Computed values

With r2SCAN, we obtain for Ni₇Sn(11-20) surface (space group P-6m2) a vacuum work function of 4.40 eV.
With r2SCAN, we obtain for Mg₂In₅(100) surface (space group C2/c) a vacuum work function of 4.02 eV.
With RPBE, we obtain for PtAg₂Se(110) surface (space group Cmcm) a vacuum work function of 4.04 eV.
With r2SCAN, we obtain for the (10-10) surface of Ti2ZnC (space group P63/mmc) a vacuum work function of 3.42 eV.
With r2SCAN+rVV10, we obtain for Sc₃TlN(310) surface (space group Pm-3m) a vacuum work function of 3.24 eV.
With r2SCAN, we obtain for Ti₂W(01-11) surface (space group P-3m1) a vacuum work function of 4.54 eV.
Calculations on Ni₇PtSi₈(20-1) surface (space group P-1) (without spin polarization) with r2SCAN+rVV10 yield a vacuum work function of 5.02 eV.
Calculations on TiGeSi(150) surface (space group Cmcm) with r2SCAN yield a vacuum work function of 4.41 eV.
With r2SCAN, we obtain for the (001) surface of Sr2IrO4 (space group I4/mmm) a vacuum work function of 2.56 eV.
With r2SCAN, we obtain for the (130) surface of La3Ni3Ga (space group Cmcm) (no spin) a vacuum work function of 2.88 eV.
Calculations on Y₂Cu₂Ag(061) surface (space group Cmmm) with r2SCAN yield a vacuum work function of 3.44 eV.
With r2SCAN, we obtain for rutile RhO₂(110) surface a vacuum work function of 6.54 eV.
With r2SCAN, we obtain for the (103) surface of ScCu6Si2 (space group P4/mmm) a vacuum work function of 4.38 eV.
Calculations on Co₃Ge₄(20-1) surface (space group C2/m) with r2SCAN yield a vacuum work function of 4.48 eV.
With r2SCAN, we obtain for Ag₃Sn₂Ge₃P₆(100) surface (space group I-43m) a vacuum work function of 4.64 eV.
Calculations on ThCr2Si2-type CeNi₂As₂(103) surface with r2SCAN yield a vacuum work function of 3.76 eV.